Simulation summary

formula, symmetry, system, theory, result
CsZr2Te6, Immm, "wavelength: 633, thickness: 10", r²SCAN, lowest principal plasma energy 0.42 eV; reflectance R at λ = 633 nm 33 %; quasi-static Q_LSPR (−ε_1/ε_2) at 633 nm 0.00; CIELAB L* 64; CIELAB red–green component 2; CIELAB b* -2
Ag2CdO(CO3), Pmn21, -, "r2SCAN+rVV10, at 0 K, by one route", spontaneous polarization P_s 15.7 μC/cm2
Nb6PtCd, Pm-3, -, anisotropic Eliashberg theory in PBEsol, anisotropic Eliashberg T_c 15.7 K
MgInGaS4, I-4, -, r2SCAN+rVV10, ΔE_f -1.03 eV per atom
HfMo2O8, P4/nnc, temperature: 300, "self-consistent phonons (a learned potential corrected by r2SCAN, on DFT's structure as the potential relaxed it when warm)", "SCPH lowest static phonon frequency of the superlattice at 300 K with an interatomic potential corrected to the r2SCAN level 40 cm^-1; SCPH static frequency of the lowest cell-doubling phonon at 300 K with an r2SCAN-corrected MLIP 40 cm^-1; static-limit frequency of the softest q = 0 optical phonon at 300 K from SCPH with a machine-learned force field corrected to r²SCAN 98 cm^-1; degree of anharmonicity at 300 K with zero-point vibrations included (SCPH, ML potential corrected to r2SCAN) 0.19; volume at 300 K from SCPH with an r2SCAN-corrected machine-learned potential 15.02 Å³ per atom; vibrational free energy at 300 K from SCPH with an r2SCAN-corrected potential 46.4 meV/atom"
KI3Cl2, P21/m, -, HSE, computed E_g 2.79 eV
Ba3(AsO4)2, R-3m, -, r²SCAN, net magnetic moment μ 0.00 μB per atom
Sr7Ag3, P63mc, -, r²SCAN, density 3.82 g/cm3; energy of cohesion 2.29 eV per atom